Simulation summary

crystal	system	functional	remark	net per-cycle Cu growth at 100 °C [atoms/nm²]
AB-type thermal ALD of Cu on Cu(111) (A = [CuI]3, B = NH3)	doses: 10 Pa for 2 s then 100 Pa for 10 s, with 5 s purges	a mean-field microkinetic model on rev-vdW-DF2 (worse than guessing on published processes)	this model missed its lab check; growth may be false or begin too cold, as the functionals may put it too far downhill; no growth of Cu; growth may be false, as a reactant would probably just condense	0.00